{"formula": "AuInSnSe₃", "sg": "No. 63", "case": "negative charge carriers (e⁻)", "xc": "r2SCAN with spin–orbit coupling", "remark": "The undoped crystal's own electrons and holes change the coefficient by 10 μV/K or more up to 10¹⁹ per cm³ at 600 K and up to 10¹⁹ at 900 K, and the second set's often at heavier doping and lower temperature too. Those values hang on the gap, and on giving electrons and holes the same relaxation time. r2SCAN usually makes a gap too narrow. HSE06 gives these bands a gap of 0.63 eV", "(PF/τ)_max (300 K, abs(S) ≥ 100 μV/K) [×10¹⁰ W/(m K² s)]": 9.5}
{"formula": "Li₂C₂O₄", "sg": "No. 14", "case": "holes", "xc": "r2SCAN with spin–orbit coupling", "thermopower at room temperature for a doping level of 1e+18 cm⁻³ [uV/K]": 808, "thermopower at room temperature for a doping level of 1e+19 cm⁻³ [uV/K]": 610, "thermopower at room temperature for a doping level of 1e+20 cm⁻³ [uV/K]": 411, "thermopower at room temperature for a doping level of 1e+21 cm⁻³ [uV/K]": 212}
{"formula": "YO(OH)", "sg": "P21/m", "xc": "r²SCAN", "calculated E_gap [eV]": 4.78}
{"formula": "InGaAsP", "sg": "R3m", "case": "holes", "xc": "r2SCAN with spin–orbit coupling", "remark": "The undoped crystal's own electrons and holes change the coefficient by 10 μV/K or more up to 10¹⁸ per cm³ at 600 K and up to 10¹⁹ at 900 K, and the second set's often at heavier doping and lower temperature too. Those values, of which some even have their sign reversed, hang on the gap, and on giving electrons and holes the same relaxation time. r2SCAN usually makes a gap too narrow. HSE06 gives these bands a gap of 0.61 eV", "thermopower at 900 K for a doping level of 1e+18 cm⁻³ [uV/K]": -73, "thermopower at 900 K for a doping level of 1e+19 cm⁻³ [uV/K]": 251, "thermopower at 900 K for a doping level of 1e+20 cm⁻³ [uV/K]": 222, "thermopower at 900 K for a doping level of 1e+21 cm⁻³ [uV/K]": 90}
{"formula": "CuSe2Cl", "sg": "P21/c", "case": "electrons", "xc": "HSE06 with spin–orbit coupling", "maximum PF/τ at room temperature [×10¹⁰ W/(m K² s)]": 4.4, "maximum PF/τ at 600 K [×10¹⁰ W/(m K² s)]": 12, "maximum PF/τ at 900 K [×10¹⁰ W/(m K² s)]": 20}
{"formula": "MgCdSe₂", "sg": "No. 160", "xc": "r2SCAN+rVV10", "vibrational Helmholtz free energy at 50 K [meV/atom]": 28, "vibrational Helmholtz free energy at 100 K [meV/atom]": 23, "vibrational Helmholtz free energy at 200 K [meV/atom]": -1, "vibrational Helmholtz free energy at 298 K [meV/atom]": -34, "vibrational Helmholtz free energy at 600 K [meV/atom]": -181, "vibrational Helmholtz free energy at 1000 K [meV/atom]": -436}
{"formula": "Bi₄Te₃S₃", "sg": "No. 160", "xc": "r2SCAN+rVV10 and r2SCAN", "remark": "signs depend on the cell's orientation", "piezoelectric polarisation per unit strain, e15 [C/m2]": 0.29, "piezoelectric polarisation per unit strain, e22 [C/m2]": 0.24, "piezoelectric polarisation per unit strain, e31 [C/m2]": 0.15, "piezoelectric polarisation per unit strain, e33 [C/m2]": 0.34}
{"formula": "CrBr3", "sg": "R-3", "case": "at 600 K", "xc": "r2SCAN+U+rVV10", "v_median of heat carriers along the axis of largest κ [km/s]": 1.5, "median phonon lifetime (heat-carrying modes, κ_max direction) [ps]": 6.0}